DFT results

According to r²SCAN, Ra2LuIrO6 [Fm-3m] has a shortest Ir–O bond length of 1.99 Å, a shortest Lu–O bond length of 2.20 Å and a shortest Ra–O bond length of 2.96 Å.